Computed values

In experiments on AuSn (B8_1, P63/mmc), the band gap is 0 eV (a metal, no gap). When AuSn (Pnma, No. 62) is calculated with TASK, the calculated E_gap is 0.00 eV.
When CrMn2Ni (Fm-3m, No. 225) is calculated with MEAM (force field), the min. optical phonon freq. at Γ (imag. as negative) is 160.2 1/cm.
When the Ir_V defect in V3Co (Pm-3n, No. 223) (1 out of 24) is calculated with r2SCAN+rVV10+SOC, the electronic DOS in a window of about ±0.4 eV centered on the Fermi energy is 1.008 states/eV per atom.
When the (010) surface of Hg3Zn2SeTe4 (Imm2) (8.9 Å film) is calculated with PET-OMAD-S (machine-learned potential), the specific surface energy is 0.21 J m⁻².